Computed values

With r2SCAN+rVV10, we obtain for Fr2LiAmBr6 (Fm-3m) an Am 6d orbital occupancy per atom of 2.0, an Am 5f orbital occupancy per atom of 6.3, a mean energy of the filled americium 5f states measured from the valence band edge of -0.77 eV, a Br 4p orbital occupancy per atom of 5.5 and a mean energy of the filled bromine 4p states measured from the valence band edge of -2.01 eV. Calculations on strontium thiogallate (SrGa2S4) (Cccm) with r2SCAN meta-GGA yield a Ga 4s orbital occupancy per atom of 0.9, a mean energy of the filled gallium 4s states measured from the valence band edge of -6.89 eV, a Ga 4p orbital occupancy per atom of 1.7, a S 3p orbital occupancy per atom of 4.8 and a mean energy of the filled sulfur 3p states measured from the valence band edge of -1.81 eV. With r2SCAN meta-GGA, we obtain for CaScPd2Ga2 (P-3m1) a Sc 3d orbital occupancy per atom of 1.8, a normalized first moment of the occupied Sc 3d projected density of states about E_F of -2.14 eV, a Pd 4d orbital occupancy per atom of 9.3, a normalized first moment of the occupied Pd 4d projected density of states about E_F of -3.33 eV, a Ga 4s orbital occupancy per atom of 1.4 and a normalized first moment of the occupied Ga 4s projected density of states about E_F of -6.31 eV. Calculations on Nb4Cr3Ru (Pmmm) with r2SCAN meta-GGA yield a Nb 4d orbital occupancy per atom of 4.2, a normalized first moment of the occupied Nb 4d projected density of states about E_F of -2.41 eV, a Cr 3d orbital occupancy per atom of 5.1, a normalized first moment of the occupied Cr 3d projected density of states about E_F of -1.59 eV, a Ru 4d orbital occupancy per atom of 7.2 and a normalized first moment of the occupied Ru 4d projected density of states about E_F of -3.21 eV. Calculations on EuPtAs (I41md) with r2SCAN meta-GGA yield a Eu 5d orbital occupancy per atom of 1.6, a Eu 4f orbital occupancy per atom of 6.8, a normalized first moment of the occupied Eu 4f projected density of states about E_F of -0.29 eV, a Pt 5d orbital occupancy per atom of 9.0, a normalized first moment of the occupied Pt 5d projected density of states about E_F of -3.47 eV and an As 4s orbital occupancy per atom of 1.5. With r2SCAN meta-GGA, we obtain for LaNb2Ir2 (I4/mmm) an Ir 5d orbital occupancy per atom of 7.8 and a normalized first moment of the occupied Ir 5d projected density of states about E_F of -3.75 eV. With r2SCAN meta-GGA, we obtain for La2NiC4 (Ibam) a La 5d orbital occupancy per atom of 1.9, a normalized first moment of the occupied La 5d projected density of states about E_F of -3.35 eV, a La 4f orbital occupancy per atom of 0.2, a normalized first moment of the occupied La 4f projected density of states about E_F of -2.62 eV, a Ni 3d orbital occupancy per atom of 8.7 and a normalized first moment of the occupied Ni 3d projected density of states about E_F of -2.29 eV. Calculations on Sc2MnSi2 (P4/mbm) with r2SCAN meta-GGA yield a Sc 3d orbital occupancy per atom of 2.0, a normalized first moment of the occupied Sc 3d projected density of states about E_F of -1.96 eV, a Mn 3d orbital occupancy per atom of 5.6, a normalized first moment of the occupied Mn 3d projected density of states about E_F of -2.85 eV, a Si 3p orbital occupancy per atom of 3.3 and a normalized first moment of the occupied Si 3p projected density of states about E_F of -3.07 eV. With r2SCAN+U+rVV10, we obtain for C10H18MnN4O10 (C2/m) a C 2p orbital occupancy per atom of 2.3, a mean energy of the filled carbon 2p states measured from the valence band edge of -5.97 eV, an O 2p orbital occupancy per atom of 4.9 and a mean energy of the filled oxygen 2p states measured from the valence band edge of -4.85 eV. With r2SCAN meta-GGA, we obtain for Sr2PdH4 (Pnma) a Pd 4d orbital occupancy per atom of 9.6, a mean energy of the filled palladium 4d states measured from the valence band edge of -2.43 eV, a H 1s orbital occupancy per atom of 1.5 and a mean energy of the filled hydrogen 1s states measured from the valence band edge of -3.67 eV. With r2SCAN meta-GGA, we obtain for Zr2N2S (P-3m1) a Zr 4d orbital occupancy per atom of 2.1, a mean energy of the filled zirconium 4d states measured from the valence band edge of -3.73 eV, a N 2p orbital occupancy per atom of 4.1, a mean energy of the filled nitrogen 2p states measured from the valence band edge of -3.21 eV, a S 3p orbital occupancy per atom of 4.8 and a mean energy of the filled sulfur 3p states measured from the valence band edge of -3.02 eV. With r2SCAN+rVV10, we obtain for C12H10N10Zn (P-1) a H 1s orbital occupancy per atom of 0.7 and a mean energy of the filled hydrogen 1s states measured from the valence band edge of -6.77 eV. With r2SCAN meta-GGA, we obtain for Ba6RhAu2 (P2_1/c) a Ba 5p orbital occupancy per atom of 6.0, a normalized first moment of the occupied Ba 5p projected density of states about E_F of -14.34 eV, a Rh 4d orbital occupancy per atom of 9.1, a normalized first moment of the occupied Rh 4d projected density of states about E_F of -2.02 eV, an Au 5d orbital occupancy per atom of 9.9 and a normalized first moment of the occupied Au 5d projected density of states about E_F of -4.61 eV. With r2SCAN meta-GGA, we obtain for FePd2 (Immm) a Fe 3d orbital occupancy per atom of 6.4, a normalized first moment of the occupied Fe 3d projected density of states about E_F of -3.71 eV, a Pd 4d orbital occupancy per atom of 9.4 and a normalized first moment of the occupied Pd 4d projected density of states about E_F of -3.04 eV. With r2SCAN+U, we obtain for KFe4(PO4)3 (P2_1/c) an O 2p orbital occupancy per atom of 5.1 and a mean energy of the filled oxygen 2p states measured from the valence band edge of -4.85 eV. Calculations on SiH (P-3m1) with r2SCAN+rVV10 yield a Si 3p orbital occupancy per atom of 2.7, a mean energy of the filled silicon 3p states measured from the valence band edge of -3.12 eV, a H 1s orbital occupancy per atom of 1.1 and a mean energy of the filled hydrogen 1s states measured from the valence band edge of -4.53 eV.